[HSE06] Zn2Ti3O8 in #12: a-axis length = 10.24 angstrom, unit-cell edge length b = 5.988 angstrom, length of lattice vector c = 5.064 angstrom
[PBEsol] UOs2Si2 in #69, substitutional Sb on the Si site, 1 of 16 replaced: a-axis length = 5.828 angstrom, unit-cell edge length b = 5.839 angstrom, length of lattice vector c = 9.611 angstrom, average of the 5 shortest interatomic distances from the doping site = 2.559 angstrom, relative change in mean atomic volume = 1.530 %
[r2SCAN] In5GaAl2As8 in #6: a-axis length = 6.882 angstrom, unit-cell edge length b = 4.188 angstrom, length of lattice vector c = 14.56 angstrom
[r2SCAN] Ag3PSe4 in #218, substitutional Sn on the P site, 1 of 4 replaced: a-axis length = 7.299 angstrom, average of the 4 shortest interatomic distances from the doping site = 2.508 angstrom, relative change in mean atomic volume = 1.672 %
[r2SCAN] CsNa2Bi in #59: a-axis length = 5.503 angstrom, unit-cell edge length b = 7.721 angstrom, length of lattice vector c = 7.757 angstrom
[r2SCAN] La3Pt7Ag2 in #12: a-axis length = 9.568 angstrom, unit-cell edge length b = 5.525 angstrom, length of lattice vector c = 9.509 angstrom
[r2SCAN] TiAgZnIn in #99: a-axis length = 2.994 angstrom, length of lattice vector c = 7.734 angstrom
[r2SCAN] Li9NS3 in #221, substitutional Cd on the Li site (8-fold site), 1 of 36 replaced: a-axis length = 5.545 angstrom, mean dopant–nearest-neighbour distance = 2.264 angstrom, relative change in mean atomic volume = 3.377 %